Computed values

DFT-r2SCAN run on Ca2Zr7O16 [#148], at 600 K finished: Λ_median of heat-carrying phonons = 13 nm, median speed of heat-carrying phonons = 3.9 km/s, thermal-conductivity-weighted median phonon lifetime = 2.6 ps
DFT-r2SCAN run on Al11O15N [P1] (remark: signs depend on the cell's orientation) finished: second-order NLO tensor element d32 = 0.04 pm/V, second-order NLO tensor element d13 = -0.02 pm/V, second-order NLO tensor element d14 = 0.01 pm/V, second-order NLO tensor element d11 = -0.01 pm/V